Crystal & Symmetry & Method & ρλ along the worst axis [×10⁻¹⁶ Ω m²] \\
\hline
Y10In3Te3 & P-62m & r2SCAN meta-GGA & 70.7 \\
Ag3ScSb3Se8 & R-3m & r2SCAN meta-GGA & 42.6 \\